[DFT-r2SCAN] As–Se–S glass (36 at.% As, 32 at.% Se and 32 at.% S) (remark: a learned potential made the glass): static dielectric constant = 9.30
[DFT-r2SCAN] amorphous In68Sn26W6 oxide (remark: a learned potential made the glass): static dielectric constant = 16.5